hybrid DFT (HSE06) gives CuAgCdSnSe4 [C2] a calculated band gap of 0.61 eV. HISS predicts that the (100) surface plane of MgTaRh2 [I4/mmm] (thickness t = 4.2 Å) has a calculated band gap of 0.00 eV.